Formula & Symmetry & System & Functional & Calculated band gap [eV] \\
\hline
In2Al5As4Sb3 & R3m & - & revPBE0+SOC & 0.72 \\
V$_8$Ir & I4/mmm, #139 & - & vdW-DF-C09 & 0.00 \\
TiMo$_3$S$_5$Se$_3$ & P3m1, #156 & on the lattice of TiSn3S5Se3 & rVV10 & 0.00 \\
ordered In$_{0.5}$Al$_{0.5}$MoO$_4$ & P-3m1, #164 & -0.5% biaxial strain in the (0001) plane & hybrid DFT (HSE06) & 4.10 \\